Calculated properties

1. amorphous In-Ga-O with In:Ga = 2:1, In atom (with a share of the trapped electrons; neighbours O at 2.13, 2.17, 2.24 and 2.40 Å; nearest metal Ga at 2.99 Å; 4.08 Å from the defect) at interstitial H (charge -1; as a hydroxyl; nearest metals In at 2.4 Å, In at 2.5 Å, In at 2.5 Å, In at 2.9 Å and Ga at 3.2 Å): HSE06 ΔSCF on r2SCAN geometries (remark: not checked against measurements; a learned potential made the glass; it may ionize in a larger cell; metals trap two of the electrons, and in HSE06 such forms are almost never as stable as charge +1; includes a lasting rearrangement of the glass; without the cell's charged background, about 0.2 eV higher per unit of positive charge) E_B(In 3d) − ⟨E_B(In 3d, defect-free film)⟩ -0.99 eV
2. free-standing (011) slab of monoclinic (P21/c) Hf0.5Zr0.5O2 with 8 cation layers, Hf and Zr in alternate planes, with 3 HCl taken up on each face per 38 Å² cell: PBEsol on r2SCAN+rVV10 geometries (remark: not checked against measurements) surface energy γ (mean of both faces, relative to the crystal and free HCl at 0 K) -0.29 J/m^2, energy with respect to the bulk monoclinic (P21/c) phase and isolated HCl at 0 K -85.0 meV per cation, total-energy change on adsorption per HCl added to the pristine slab (negative if stabilizing) -1.446 eV
3. diamond cubic silicon, gold–iron defect pair (Au_Si–Fe_i), charge +1, spin 1, about Cs symmetry, nucleus: Si with 3 Si at 2.36 to 2.38 Å, 1 Au at 2.49 Å and 1 Fe at 2.57 Å, 2.57 Å from the atom with the most spin, mean of 2 alike: DD-PBE0 on HSE06 geometries (remark: may be spin-contaminated; the isotropic part lacks core polarization) Si-29 contact hyperfine constant 13.3 MHz, ²⁹Si anisotropic hyperfine parameter b (with A∥ = a + 2b) 5.51 MHz
4. zinc-blende Si0.5Ge0.5 (space group F-43m), boron–phosphorus defect pair (B_Ge–P_Si), an ordered alloy, charge 0, C3v symmetry: PBEsol at r2SCAN's lattice P-B bond distance at the defect in the 64-site cell with one k-point 2.064 angstrom
5. monoclinic hafnium oxide (space group P21/c), lutetium–vacancy defect pair (Lu_Hf–Vac_O), charge 0, spin 1/2, on the O site with 3 Hf at a mean 2.08 Å, about C1 symmetry, nucleus: O with 3 Hf at 2.05 to 2.11 Å, 2.11 Å from the atom with the most spin: HSE ¹⁷O Fermi contact term -5.50 MHz, anisotropic ¹⁷O hyperfine coupling constant b (A∥ = a + 2b) -3.22 MHz, spin density integrated over the atom's Voronoi cell 0.050 electrons, s-projected spin magnetization within the atom's PAW sphere 0.001 electrons, p-orbital spin population in the atom's PAW sphere 0.008 electrons
6. the gas-phase dissociative electron attachment e⁻ + IrCp(N2) → IrCp⁻ + N2: CCSD(T)//ωB97X-D3(BJ) (remark: not checked against measurements) thermochemical reaction threshold ΔE(0 K) 0.20 eV
7. (111) BaF2, reaction Ba* + 2 F* + SiCl4(g) → Ba vacancy + BaFCl(g) + SiFCl3(g) at a top Ba atom (originally bonded to 7 F), 1.48 nm² cell: ωB97M-V//r2SCAN+rVV10 (remark: r2SCAN+rVV10 missed its lab check on which materials etch) overall reaction energy, normalised to the number of atoms removed 5.35 eV
8. 4H-silicon carbide, nitrogen–oxygen defect pair (N_C–O_C), on the hexagonal site of C and the quasi-cubic site of C, net spin 0 μB at charge +1 and 1 μB at charge 0, in a metastable form at charge +1: DD-r2SCAN (remark: one charge is never the lowest (negative U); the carrier changes its orbital on the way; from an extrapolated curve; such barriers missed their lab check, and real ones can be far lower) ΔE_b for electron capture, q = +1 (classical, from potential energy curves along the configuration coordinate) 0.09 eV, E_b (Marcus), electron capture, q = +1 0.06 eV
9. α-alumina, carbon–yttrium defect pair (C_O–Y_Al), charge +3, C1 symmetry, local vibrational mode: the highest of 2, mainly a stretch of O-C: r²SCAN (remark: its lab check passed, but had no case like this) harmonic vibrational frequency shift on substituting ¹³C for the defect's ¹²C -29.5 cm⁻¹, ¹⁶O → ¹⁸O isotope shift of the harmonic frequency for an O atom 1.41 Å from the defect C atom -15.2 cm⁻¹
10. decomposition of SiBr2N(CH3)2* to SiBrN(CH3)2* and Br* on the Sc/Si-terminated (010) surface of ScSi indexed with c < a < b: harmonic transition-state theory on r2SCAN+rVV10//rev-vdW-DF2 (remark: the same calculation in rev-vdW-DF2 missed its lab check on barriers; a reactant or product has no intact minimum; further bonds break past the saddle) log10 of the rate constant of the forward reaction in s⁻¹ at 200 °C 11.1, log10 of the rate constant of the forward reaction in s⁻¹ at 300 °C 11.4, log10 of the rate constant of the forward reaction in s⁻¹ at 400 °C 11.6
11. the reaction SiHCl3* → SiHCl2* + Cl* on Si-terminated tetragonal WSi2(112) precovered with 6.4 Br per nm², 1.24 nm² cell: r2SCAN+rVV10//rev-vdW-DF2 (remark: the same calculation in rev-vdW-DF2 missed its lab check on clean surfaces' barriers; the surface itself rearranges; the layer has a lower arrangement that the search missed; the barrier may be too high, as the path starts above the reactants' lowest state; the layer rearranges into a higher form than its reference, and a lower one may exist) forward barrier E_a,fwd, referenced to the adsorbed reactant 2.22 eV
12. one Cl atom on free-standing monolayer h-BN with a vacancy cluster of one B and its three nearest neighbours, where it lands: r2SCAN+rVV10 ω_max of the guest (harmonic, fixed sheet) 332 cm⁻¹, harmonic frequency of the adsorbate's 2nd highest mode (frozen substrate) 150 cm⁻¹
13. surface reaction CH3NCH_ads → CH3NC_ads + H_ads on single-crystal Ni(111): harmonic transition-state theory on r2SCAN+rVV10//rev-vdW-DF2 (remark: the same calculation in rev-vdW-DF2 missed its lab check on barriers) log10 of the rate constant of the forward reaction in s⁻¹ at 200 °C 7.0, log10 of the rate constant of the forward reaction in s⁻¹ at 300 °C 8.2, log10 of the rate constant of the forward reaction in s⁻¹ at 400 °C 9.1, lg(k_rev/s⁻¹) at 300 °C, site-normalised, unit coverages 5.1
14. layered hexagonal Al0.67Sc0.33N alloyed with Mg and Ti (4.17% and 4.17% of the cation sublattice, respectively), flat layers imposed, stress-free, one quasi-random Al28Sc16Ti2Mg2N48 cell: r2SCAN+rVV10 effective number of nearest neighbors of Al 4.6, average bond length of Al 1.979 angstrom, effective number of nearest neighbors of Sc 4.9, average bond length of Sc 2.112 angstrom, effective number of nearest neighbors of Ti 4.8, average bond length of Ti 2.000 angstrom
15. TS1 for aqueous OH⁻/N(CH3)4⁺ cleavage of the Si-N bond in the silicon nitride cluster Si(NH2)F2-N(SiH3)2, 3 further explicit waters, etchant at 1 mol/L, its parts already together, associative path; at this point: Si-O forms and H transfer: B3LYP-D4/C-PCM Si–N distance to the leaving group 1.708 angstrom, modulus of the imaginary frequency ω_i 35 cm⁻¹, bond-forming Si–O distance 2.927 angstrom, angle between the incoming and leaving groups at the reaction center 80 deg
16. elementary step AlClI* → AlI* + Cl* on D0₂₃-type ZrAl3(110) with Al termination: harmonic transition-state theory on RPBE//rev-vdW-DF2 log10 of the rate constant of the forward reaction in s⁻¹ at 200 °C 9.5, log10 of the rate constant of the forward reaction in s⁻¹ at 300 °C 10.1, log10 of the rate constant of the forward reaction in s⁻¹ at 400 °C 10.4, lg(k_rev/s⁻¹) at 300 °C, site-normalised, unit coverages 10.8